{"compound": "adlayer of iPr-dad on Co/Si-terminated CoSi2(110)", "system": "1.62 nm² cell, iPr-dad: 1,4-diisopropyl-1,4-diazabutadiene", "method": "optB88-vdW//rev-vdW-DF2", "remark": "not checked against measurements", "E_ads per adsorbate at 0.6 nm⁻² (average, negative = bound) [eV]": -2.74, "E_ads per adsorbate at 1.2 nm⁻² (average, negative = bound) [eV]": -2.78, "E_ads per adsorbate at 1.9 nm⁻² (average, negative = bound) [eV]": -2.43, "E_ads per adsorbate at 2.5 nm⁻² (average, negative = bound) [eV]": -1.53}